Computed values

tetragonal Ba2HfS4 (space group I4/mmm, #139) | r2SCAN+rVV10 | density: 5.06 g/cm³ | energy above competing phases: 1 meV/atom | cohesive energy: 5.61 eV/atom
CdBe4Te5 (space group Imm2) | r2SCAN+rVV10 | density: 5.34 g/cm³ | energy above competing phases: 31 meV/atom | cohesive energy: 3.38 eV/atom